Calculated properties

At the r2SCAN+rVV10 level, the band of the torsion of OH bonded to Si (one mode per cell) at the reacting site after the step O-SiMe3* + Sn(NMe2)4 → O-Sn(NMe2)3* + SiMe3(NMe2) (earlier: SiMe3(NMe2) binds at O-H and loses NMe2 as HNMe2) on α-cristobalite SiO2(101) with 4.9 single silanols per nm² (1.6 nm² cell) (remark: not checked against measurements; the product may have lower forms) shows an infrared intensity (per cell, field normal to the surface) of 42 km/mol.